DFT results

vacuum-separated Hf$_{0.5}$Zr$_{0.5}$O$_{2}$ (111) slab containing 5 cation planes and constructed from the non-centrosymmetric orthorhombic structure (space group Pca2_1), spontaneous polarization along c, Hf/Zr/Hf/Zr plane sequence, top and bottom surfaces each with 1 HCl added per 45 Å²
functional: r2SCAN+rVV10
remark: the same calculation in HSE06 missed its lab check; sensitive to the arrangement of H; the k-mesh can miss a band edge
bulk-based ionization potential (IP) of the positive polar face: 7.43 eV
bulk-referenced ionization potential of the negatively polarized surface: 9.03 eV